Simulation summary

- hydroxylated cubic bixbyite In2O3(111) with 3.4 bridging OH groups per nm², reaction O-H* + Sn(OMe)4 → O-Sn(OMe)3* + MeOH (first ligand exchange), 1.78 nm² surface cell: r²SCAN+rVV10 (remark: not checked against measurements) adsorption energy before reaction, E(adsorbed) − E(separated) -3.61 eV, reaction energy from separated reactants to separated products -1.78 eV, energy change from the separated reactants to the separated products, at the energetically preferred site found -1.88 eV, energy of the adsorbed products relative to the separated reactants, before desorption -2.58 eV, energy needed to release the adsorbed product into the gas phase 0.80 eV
- transfer of one H atom from adsorbed Cp to the Pt(111) surface to leave adsorbed cyclo[CCHCHCHCH]: harmonic transition-state theory on RPBE//rev-vdW-DF2 lg(k_fwd/s⁻¹) at 200 °C -0.6, lg(k_fwd/s⁻¹) at 300 °C 1.9, lg(k_fwd/s⁻¹) at 400 °C 3.7, log10 kb (s⁻¹ per site, unit coverages) at 300 °C 8.0
- boron and gadolinium co-doped zinc blende AlN, 12.5 at.% B and 12.5 at.% Gd on the cation sublattice, cell and ions relaxed to zero stress, single Al36B6Gd6N48 SQS cell: DFT (PBEsol) (remark: not checked against measurements) energy above the wurtzite phase 39.4 meV per formula unit
- β-Si3N4(0001) with 6.0 Si-H and 6.0 NH per nm², O atom (in HO2; bonded to O, and to Si of the surface) of reacted O2 (turned into HO2 (with H from the slab, on Si)), coverage 0.67 × 10¹⁴ cm⁻²: HSE06 ΔSCF on r²SCAN+rVV10 geometries (remark: not checked against measurements; other products may be lower; less sure, as electrons probably drifted into a level that the hole pulls down) shift in O 1s core ionisation energy relative to oxygen attached to 2 H in H2O gas -2.57 eV
- Al(CH3)3* → Al(CH3)2* + CH3* on Al-terminated RuAl(100) with 1.9 PF3 nm⁻² preadsorbed, surface cell area 1.07 nm²: harmonic transition-state theory on r²SCAN+rVV10//rev-vdW-DF2 (remark: the same calculation in rev-vdW-DF2 missed its lab check on clean surfaces' barriers) log10 kb (s⁻¹ per site, unit coverages) at 300 °C 9.2, log10 of the reactive sticking coefficient at 300 °C, neglecting site blocking by the layer 0.0
- the aqueous cleavage of the Si-C bond of Si(OH)3-CH2Si(OH)3 (a cluster model of SiC or SiCO) by F⁻, 3 further explicit waters, etchant at 1 mol/L, associative path: r²SCAN-D4/SMD//B3LYP-D4 (remark: this method missed its lab check; the change with temperature is unreliable) common logarithm of the transition-state theory (TST) rate per bond per second in 1 molar etchant at 80 °C -5.9
- amorphous Si2N2O with surface concentrations [NH2] = 1.7 nm⁻², [OH] = 3.4 nm⁻² and [NH] = 3.4 nm⁻², etch step (*N)(*O)2SiF + HF(g) + H2O(g) → (*N)(*O)SiF2 + *OH + H2O(g) (HF breaking the Si-O back bond, with H2O as the proton's relay), Si with F at 1.59 Å, O at 1.62 and 1.62 Å and N at 1.70 Å in the initial state, 1.62 Å bond ruptured, 1.18 nm² per cell: RPBE//r²SCAN+rVV10 (remark: r2SCAN+rVV10 missed its lab check on barriers; a higher saddle may lie on the way; a lower path may exist; its edge-sharing tetrahedra may be unusually reactive; one patch of a glass that a learned potential made; one site of one small amorphous model; the surface is metastable, as it has a lower form) E_act (adsorbed reactants → TS) 2.22 eV, transition-state energy relative to the separated reactants 1.44 eV, backward barrier from the surface-bound products 1.51 eV
- (001)-oriented SnF4 surface, reaction SnI4* → Sn vacancy + SnI4(g) at a top Sn atom (originally bonded to 6 F), 1.65 nm² surface cell: RPBE//r²SCAN+rVV10 (remark: not checked against measurements; a state may be metastable) desorption energy of the etching product -0.42 eV
- cyclo[CCHCHCHCH] adsorbed on Si-terminated PtSi(011) (axes b < a < c) precovered with 15.8 Si per nm², 1.58 nm² cell: optB88-vdW//rev-vdW-DF2 (remark: the same calculation in rev-vdW-DF2 missed its lab check on clean surfaces; the surface itself rearranges; the search may have missed a lower arrangement of the layer) E_f (vs. CH4(g), H2(g)) 4.99 eV, change in adsorption energy relative to the clean surface (positive = weaker binding) -0.30 eV
- 4H-silicon carbide, Va_Si–Cl_C complex, C_h–Si_k site pair, total magnetization 2 μ_B (q = +1) and 1 μ_B (q = 0): hybrid DFT (HSE06) (remark: the spin is unsure) (0/+1) CTL above the VBM 1.49 eV, (0/+1) CTL below the CBM 1.65 eV
- NH3-mediated hydrolytic cleavage of the Si–Si bond of the silicon model cluster SiH2F-SiH3 in water, explicit solvation by 3 further H2O, 1 mol dm⁻³ etchant, associative mechanism as an alternative to the lowest route found: r²SCAN-D4/SMD//B3LYP-D4 (remark: this method missed its lab check) Gibbs free energy barrier at 25 °C (largest rise from the reactants or any preceding minimum) 44.7 kJ mol⁻¹
- GaAl3P4 in P-43m, Ru on Al's site, an ordered alloy: DD-RSH-CAM (remark: less sure for a partly filled d or f shell; a charge may not be stable) (-2/-1) CTL above the VBM 2.25 eV, (-2/-1) CTL below the CBM 0.21 eV
- hydroxylated α-Al2O3(0001) surface (15.3 bridging OH nm⁻²), reaction Co(CO)3(NO) → Co(CO)2(NO)* + CO (neutral ligand's displacement), 1.37 nm² surface cell: rev-vdW-DF2//r²SCAN+rVV10 (remark: not checked against measurements) barrier height referenced to the adsorbed state 1.35 eV, transition-state energy relative to the separated reactants 0.97 eV, backward barrier from the adsorbed products 0.63 eV, overall energy barrier including desorption (largest rise from any state to a later one) 1.35 eV
- bare NiSi(010), in the setting Pnma, whose b is the shortest axis, Ru atom (bonded to H and 6 C, and to 2 Si and Ni of the surface) of intact adsorbed Ru(EtCp)2, coverage 0.44 per nm²: r²SCAN+rVV10 (remark: the thin slab distorts; the surface is metastable, as it has a lower form; partly dissociated, with a bond stretched by over 18%) Ru-H bond distance 1.83 Å, min. Ru-C bond distance 2.21 Å, longest Ru–C bond 2.32 Å, shortest Ru–Si bond length to the surface 2.34 Å, longest Ru–Si(surf) bond length 2.42 Å, Ru–Ni bond length to the surface 2.95 Å
- monoclinic hafnium dioxide, Ir_i center, charge +2, spin 1/2, about Ci symmetry, nucleus: O with 1 Ir at 2.01 Å and 3 Hf at 2.13 to 2.23 Å, 2.01 Å from the atom with the most spin, mean of 2 alike: r²SCAN on HSE06 geometries (remark: in a test radical the isotropic part was over 25% off the all-electron value) isotropic part of the ¹⁷O hyperfine tensor -3.67 MHz, ¹⁷O anisotropic hfi parameter (A∥ − a)/2 -3.86 MHz
- copper dialuminide (CuAl2) in I4/mcm, unsupported (110) film with a thickness of 0.99 nm, made, atomic layers: 9, termination: Al on both faces, as-cut spacing to next Al layer: 1.35 Å, adsorbate: ordered Cl on top face, coverage: 4.9 atoms/nm², temperature: 300 K, transport direction: [1-1-1]: PBEsol on rescaled r²SCAN geometries (remark: not checked against measurements) width-normalized ballistic conductance at ΔEF = -0.2 eV 7.18 G₀/nm, width-normalized ballistic conductance at ΔEF = -0.1 eV 7.39 G₀/nm, width-normalized ballistic conductance at ΔEF = +0.1 eV 6.45 G₀/nm, width-normalized ballistic conductance at ΔEF = +0.2 eV 6.40 G₀/nm
- reaction Al(CH3)* + H* → Al* + CH4* on Al-terminated D023-ZrAl3(110): rev-vdW-DF2 (remark: this method missed its lab check) transition-state energy relative to the separately adsorbed reactants 1.88 eV
- amorphous GaZnO_x (Ga/Zn = 1/1), O atom (bonded to 3 Ga; to 2 Ga without the defect; 2.61 Å from the defect) at interstitial H (charge -1; as H on metal; nearest metals Ga at 1.5 Å, Zn at 2.1 Å, Ga at 2.7 Å, Zn at 2.9 Å and Ga at 3.1 Å): HSE06 on r²SCAN geometries (remark: such values missed their lab check; a learned potential made the glass; usually not the lowest form at this charge; the sign means little, as η is near 1) C_Q(¹⁷O) 3.42 MHz
- fragmentation of surface-bound Ir(cyclo[CCHCHCHCH])(cod) into Ir(cod) and cyclo[CCHCHCHCH] adsorbates on iridium (100), cod: 1,5-cyclooctadiene: RPBE//rev-vdW-DF2 (remark: an adsorbate's ring lies on the surface, and has nearly left its metal; only an estimate, as no saddle converged) activation energy from the adsorbed reactant 0.28 eV
- amorphous GaZnO_x (Ga/Zn = 5/1), O atom (bonded to 3 Ga; 3.59 Å from the defect) at an O vacancy holding one H (charge -1; as H on metal; the missing O was bonded to 3 Ga; nearest metals Ga at 1.5 Å, Ga at 1.5 Å, Ga at 1.8 Å, Ga at 3.3 Å and Ga at 3.5 Å): LAK on r²SCAN geometries (remark: such values missed their lab check; a learned potential made the glass; metals trap two of the electrons) C_Q(¹⁷O) 4.33 MHz
- Ge(111):H, reaction SnCl2(g) + H* → SnHCl2* (insertion in a surface bond) at a surface Ge atom, 1.25 nm² surface cell: r²SCAN+rVV10 formed Sn-Ge bond length in the final state (FS) 2.62 Å, formed Sn-H bond length in the final state (FS) 1.71 Å
- threefold-coordinated Ga with a dangling bond, bonded to two As and one O, near the interface of Al2O3 on the cation-terminated In0.5Ga0.5As(001) surface, 0.5 Å into the In0.5Ga0.5As from interface 2, the lower cation-terminated (001) face of In0.5Ga0.5As against Al2O3, total charge -1, reaction: Ga-H → bare Ga + H in a nearby bond: DFT (r2SCAN) (remark: one path at one site in one model; the bonds that change differ from those named; only H's modes are counted; not checked against measurements) forward-barrier shift from zero-point motion with hydrogen -0.080 eV, ZPE correction to the forward barrier (D) -0.056 eV, zero-point contribution to the barrier of the back reaction with hydrogen -0.086 eV, ΔE_ZPE,rev (D) -0.061 eV, zero-point energy correction to the reaction energy, with hydrogen 0.006 eV, ZPE correction to ΔE_rxn with D in place of H 0.004 eV
- gas-phase ligand-exchange reaction ZrH3Cl + BH3 → ZrH4 + BH2Cl: ωB97X-D3(BJ) new Zr–H bond length in the first product 1.85 Å, MBO of the newly formed Zr–H bond in product 1 0.96, Hirshfeld charge of Zr in the first product 0.73 e
- a shorted capacitor of tetragonal (P42/nmc) ZrO2 (100) between RuAl(110) electrodes, 8 cation planes thick, clamped to the polar phase's lattice, pseudocubic indices, fourfold axis in the plane along the polar phase's long axis, CsCl-type RuAl strained to fit the film, abrupt single-domain model: PBEsol on r²SCAN+rVV10 geometries (remark: not checked against measurements) change in the capacitor's total energy on going from the polar film to this phase 29 meV per formula unit, part of the energy relative to the polar capacitor that comes from the two interfaces and the field -0.07 J m-2
- water-induced Si–Ge bond scission in aqueous SiH2(GeH3)-GeH3 (a molecular model of SiGe), direct reaction in pure water with 2 more waters included explicitly, no intermediate adduct: LC-ωPBE-D3(BJ)/SMD//B3LYP-D4 (remark: this method missed its lab check; rough, as its top isn't a saddle; ωB97M-V's barriers for Ge and SiGe are far above those from measured etch rates) Gibbs free energy barrier at 25 °C (largest rise from the reactants or any preceding minimum) 147.0 kJ mol⁻¹, log10 of the per-bond transition state theory rate in s⁻¹ at 25 °C in pure H2O -13.0
- first intermediate species in the splitting of the Si–O linkage of Si(OH)2F–OSiH3 (a molecular cluster model of SiO2) by H3PO4 attack in water, no further explicit waters, etchant at 1 mol/L, associative path; at this point: adduct: ωB97M-V/SMD//B3LYP-D4 Wiberg bond index of the Si–O bond to the leaving group 0.70, IAO-derived charge of the silicon center 1.94 e, IAO charge on the leaving O -1.02 e
- SiH2CH3 adsorbed on Si-terminated Mo3Si(110) precovered with 17.7 Mo per nm², 1.35 nm² cell: rev-vdW-DF2 (remark: an adsorbed state may be short-lived) shortest Si–Mo bond length between adsorbate and surface 2.56 Å, shortest H–Mo bond length between adsorbate and surface 1.89 Å, d_C–H of the adsorbed species 1.10 Å, d_C–Si of the adsorbed species 1.90 Å, longest silicon-hydrogen bond length in the adsorbate 1.66 Å
- β-gallia, Mn_Ga center, Ga octahedral site, q=+1, 3 unpaired spins, no phonon scattering by free carriers, 1E20 cm-3, axes ordered b < c < a: r²SCAN + T-matrix and Boltzmann transport (remark: this method missed its lab check on dopants that give free carriers; the defect's scattering is probably a little low; leaves out scattering by the defect's spin or reorientation) lattice thermal conductivity along the a axis at 300 K 13.8 W/mK, κph (∥ b, T = 300 K) 22.0 W/mK, lattice contribution to the thermal conductivity normal to both the a and b axes at 300 K 17.7 W/mK
- ditantalum nitride (Ta2N) in P-31m, He_i center, minimum-energy configuration, He dissolved from the elemental gas: PBEsol on rescaled r²SCAN geometries (remark: not checked against measurements) E_sol (no ZPE) 4.60 eV, solution energy including r2SCAN zero-point energy 4.71 eV
- wurtzite gallium(III) nitride, Ca_Ga–As_N complex, charge +2, spin 1/2, about C1 symmetry, nucleus: As with 1 N at 1.88 Å and 2 Ga at 2.36 to 2.38 Å, part of the defect and with the most spin: hybrid DFT (HSE06) (remark: the isotropic part lacks core polarization; in a test radical the isotropic part was over 25% off the all-electron value) isotropic part of the ⁷⁵As hyperfine interaction 98.7 MHz, ⁷⁵As anisotropic hyperfine constant b (A∥ = a + 2b) 180 MHz
- baddeleyite (zirconium oxide), Va_O–Mg_Zr complex, charge -1, spin 1/2, on the O site with 3 Zr at a mean 2.09 Å, about C1 symmetry, nucleus: Zr with 7 O at 2.06 to 2.27 Å, 3.4 Å from the atom with the most spin: hybrid DFT (HSE06) (remark: hardly checked against measurements for such a metal; the orbital term is left out, and may be large; the isotropic part lacks core polarization) anisotropic component (A∥ − A_iso)/2 of the ⁹¹Zr hyperfine tensor 0.50 MHz
- adsorbed SiH3OCH(CH3)2 splitting into adsorbed CH3CH(CH3)O and SiH3 on the C54-TiSi2(131) slab (Si/Ti-terminated, axes a < b < c): optB88-vdW//rev-vdW-DF2 (remark: the same calculation in rev-vdW-DF2 missed its lab check; no saddle, as the path falls straight to the products; the top lies below the separated reactants or products) top of the proposed energy profile, referenced to the adsorbed reactant -0.07 eV, highest energy on the proposed pathway, relative to the vapor-phase reactant -1.96 eV